Q: What does RPBE give for interstitial C at the asymmetric 35.4° grain boundary (1 -4 1)/(-11 -4 5) (Σ27) in fcc Cu (site ranked 1 of 65 from the most stable by a learned potential, 1.23 solute atoms per nm²) (remark: not checked against measurements; the solute changed the boundary's structure; includes a gain of the host's own)?
A: The segregation energy from its most stable site in bulk Cu (negative if bound) is -0.62 eV.